{"formula": "Ge₁₅Te₄₅Se₄₀ glass", "xc": "r2SCAN with HSE06's shift", "remark": "a learned potential made the glass", "optical constant n at 1550 nm": 3.545}
{"formula": "(Ta₂O₅)₀.₃₇(HfO₂)₀.₃₄₂(ZrO₂)₀.₂₈₈ glass", "xc": "r2SCAN+rVV10", "remark": "a learned potential made the glass", "density ρ [g/cc]": 7.627, "modulus of elasticity in tension [GPa]": 107, "⟨CN_cation⟩": 5.99, "mean bond length ⟨d⟩ [Å]": 2.041, "energy of formation ΔEf [eV atom⁻¹]": -3.30}
{"formula": "melt-quenched amorphous Al₂₄.₄Si₁₄.₉O₄₉.₂N₁₁.₅", "xc": "r2SCAN with HSE06's shift", "remark": "a learned potential made the glass", "theoretical E_Tauc [eV]": 5.50, "optical constant n at 633 nm": 1.702}
{"formula": "(ZnO)₀.₇₁(GeO₂)₀.₁₉(SnO₂)₀.₁ glass", "xc": "r2SCAN with HSE06's shift", "remark": "a learned potential made the glass", "optical constant n at 633 nm": 1.965}
{"formula": "(SiO₂)₀.₆₂₄(GeO₂)₀.₃₀₁(Li₂O)₀.₀₇₅ glass", "xc": "r2SCAN meta-GGA", "remark": "a learned potential made the glass", "ε(0)": 5.32}
{"formula": "(HfO₂)₀.₅₅₁(Al₂O₃)₀.₂₆₈(Y₂O₃)₀.₁₈₁ glass", "xc": "r2SCAN+rVV10", "remark": "a learned potential made the glass", "density ρ [g/cc]": 6.451, "modulus of elasticity in tension [GPa]": 133, "⟨CN_cation⟩": 5.78, "mean bond length ⟨d⟩ [Å]": 2.083, "energy of formation ΔEf [eV atom⁻¹]": -3.59}
{"formula": "Ge₃₄Te₆₆ glass", "xc": "a learned potential", "density ρ [g/cc]": 5.308, "atomic density [atoms/nm³]": 29.35, "mean coordination number (MCN)": 2.797}
{"formula": "(ZrO₂)₀.₈₃₉(Al₂O₃)₀.₀₇₅(MgO)₀.₀₈₆ glass", "xc": "r2SCAN meta-GGA", "remark": "a learned potential made the glass", "ε(0)": 20.9}
{"formula": "(Al₂O₃)₀.₄₀₃(La₂O₃)₀.₂₁(SiO₂)₀.₃₈₇ glass", "xc": "a learned potential", "density ρ [g/cc]": 3.812, "atomic density [atoms/nm³]": 73.11, "⟨CN_cation⟩": 4.935}
{"formula": "(SnO₂)₀.₇₁(GeO₂)₀.₂₉ glass", "xc": "r2SCAN+rVV10", "remark": "a learned potential made the glass", "density ρ [g/cc]": 5.876, "modulus of elasticity in tension [GPa]": 104, "⟨CN_cation⟩": 5.44, "mean bond length ⟨d⟩ [Å]": 1.999, "energy of formation ΔEf [eV atom⁻¹]": -1.70}
{"formula": "(Al₂O₃)₀.₅₇(Y₂O₃)₀.₃₃(Ta₂O₅)₀.₁ glass", "xc": "r2SCAN meta-GGA", "remark": "a learned potential made the glass", "ε(0)": 12.8}
{"formula": "(Bi₂O₃)₀.₅₇(Al₂O₃)₀.₂₉₉(GeO₂)₀.₁₃₁ glass", "xc": "r2SCAN+rVV10", "remark": "a learned potential made the glass", "density ρ [g/cc]": 6.946, "modulus of elasticity in tension [GPa]": 56.8, "⟨CN_cation⟩": 4.79, "mean bond length ⟨d⟩ [Å]": 2.117, "energy of formation ΔEf [eV atom⁻¹]": -1.94}
{"formula": "amorphous As8Se87S5", "xc": "r2SCAN meta-GGA", "remark": "a learned potential made the glass", "ε(0)": 7.88}
{"formula": "(TiO₂)₀.₃₂₄(Ga₂O₃)₀.₁₁₇(PbO)₀.₂₁₂(TeO₂)₀.₃₄₆ glass", "xc": "r2SCAN+rVV10", "remark": "a learned potential made the glass", "density ρ [g/cc]": 5.573, "modulus of elasticity in tension [GPa]": 56.6, "⟨CN_cation⟩": 4.89, "mean bond length ⟨d⟩ [Å]": 2.074, "energy of formation ΔEf [eV atom⁻¹]": -2.03}
{"formula": "(In₂O₃)₀.₃₈₃(SnO₂)₀.₃₄(HfO₂)₀.₂₄₁(Al₂O₃)₀.₀₃₅ glass", "xc": "r2SCAN+rVV10", "remark": "a learned potential made the glass", "density ρ [g/cc]": 7.110, "modulus of elasticity in tension [GPa]": 120, "⟨CN_cation⟩": 5.75, "mean bond length ⟨d⟩ [Å]": 2.113, "energy of formation ΔEf [eV atom⁻¹]": -2.20}
{"formula": "Ge₃₈Te₃₄.₁Se₂₇.₉ glass", "xc": "r2SCAN+D3", "remark": "a learned potential made the glass", "per-atom formation energy [eV atom⁻¹]": -0.0488}
{"formula": "Ge₁₉As₁₅Se₆₆ glass", "xc": "r2SCAN with HSE06's shift", "remark": "a learned potential made the glass; this method failed a lab check: Tauc gap, between like materials", "theoretical E_Tauc [eV]": 1.72}
{"formula": "(GeO₂)₀.₅₉(SiO₂)₀.₄₁ glass", "xc": "r2SCAN with HSE06's shift", "remark": "a learned potential made the glass", "theoretical E_Tauc [eV]": 5.26, "optical constant n at 633 nm": 1.553}
{"formula": "amorphous Ge24As10Ga8Se58", "xc": "r2SCAN+D3", "remark": "a learned potential made the glass", "per-atom formation energy [eV atom⁻¹]": -0.228}
{"formula": "Hf₀.₆₂La₀.₂₂Zr₀.₁₆O₁.₅₉₄N₀.₁₉₇ glass", "xc": "r2SCAN with HSE06's shift", "remark": "a learned potential made the glass", "theoretical E_Tauc [eV]": 4.17, "optical constant n at 633 nm": 2.188}
{"formula": "Ge₄₆Te₁₆Se₃₈ glass", "xc": "r2SCAN with HSE06's shift", "remark": "a learned potential made the glass; this method failed a lab check: Tauc gap, between like materials", "theoretical E_Tauc [eV]": 0.672}
{"formula": "Si₀.₅₂Y₀.₂₈B₀.₂O₀.₇₃₈N₀.₆₈₁ glass", "xc": "r2SCAN with HSE06's shift", "remark": "a learned potential made the glass", "theoretical E_Tauc [eV]": 4.59, "optical constant n at 633 nm": 1.886}
{"formula": "Ge₅Si₂₆Se₅₆S₁₃ glass", "xc": "r2SCAN+rVV10", "remark": "a learned potential made the glass", "density ρ [g/cc]": 3.210, "modulus of elasticity in tension [GPa]": 14.2, "average CN": 2.61, "mean bond length ⟨d⟩ [Å]": 2.276, "energy of formation ΔEf [eV atom⁻¹]": -0.378}
{"formula": "Zr₀.₇₇Al₀.₂₃O₁.₃₉₄N₀.₃₂₇ glass", "xc": "r2SCAN+rVV10", "remark": "a learned potential made the glass", "density ρ [g/cc]": 5.176, "modulus of elasticity in tension [GPa]": 155, "⟨CN_cation⟩": 5.94, "mean bond length ⟨d⟩ [Å]": 2.095, "energy of formation ΔEf [eV atom⁻¹]": -3.15}
{"formula": "amorphous Ag24Sb13Si10Se53", "xc": "r2SCAN with HSE06's shift", "remark": "a learned potential made the glass; this method failed a lab check: Tauc gap, between like materials", "theoretical E_Tauc [eV]": 1.40}
{"formula": "Ga₁₄Ge₂₉Te₁₇Se₄₀ glass", "xc": "r2SCAN with HSE06's shift", "remark": "a learned potential made the glass", "optical constant n at 1550 nm": 3.192}
{"formula": "(SiO₂)₀.₇₈(B₂O₃)₀.₁₁(Al₂O₃)₀.₀₇₉(La₂O₃)₀.₀₃ glass", "xc": "r2SCAN with HSE06's shift", "remark": "a learned potential made the glass", "optical constant n at 633 nm": 1.485}
{"formula": "Hf₀.₈₂Al₀.₁₃Y₀.₀₅O₁.₃₈₉N₀.₃₄₇ glass", "xc": "r2SCAN meta-GGA", "remark": "a learned potential made the glass", "ε(0)": 20.1}
{"formula": "(SnO₂)₀.₆₈₆(Ga₂O₃)₀.₁₄₃(ZnO)₀.₁₇₁ glass", "xc": "r2SCAN+rVV10", "remark": "a learned potential made the glass", "density ρ [g/cc]": 6.248, "modulus of elasticity in tension [GPa]": 121, "⟨CN_cation⟩": 5.48, "mean bond length ⟨d⟩ [Å]": 2.030, "energy of formation ΔEf [eV atom⁻¹]": -1.79}
{"formula": "Ge₅Si₄₃Se₄₅S₇ glass", "xc": "r2SCAN with HSE06's shift", "remark": "a learned potential made the glass; this method failed a lab check: Tauc gap, between like materials", "theoretical E_Tauc [eV]": 1.82}
{"formula": "Si₀.₇Sr₀.₃O₁.₁₃₃N₀.₃₇₈ glass", "xc": "a learned potential", "density ρ [g/cc]": 3.215, "atomic density [atoms/nm³]": 70.08, "⟨CN_cation⟩": 4.859}
{"formula": "(SnO₂)₀.₅₅₁(In₂O₃)₀.₂₅₄(Ga₂O₃)₀.₁₉₆ glass", "xc": "r2SCAN+rVV10", "remark": "a learned potential made the glass", "density ρ [g/cc]": 6.451, "modulus of elasticity in tension [GPa]": 118, "⟨CN_cation⟩": 5.56, "mean bond length ⟨d⟩ [Å]": 2.066, "energy of formation ΔEf [eV atom⁻¹]": -1.82}